{"formula": "W2SnS5Se", "case": "sheet", "xc": "DFT-LDA", "remark": "doubtful", "ionization energy [eV]": 5.79}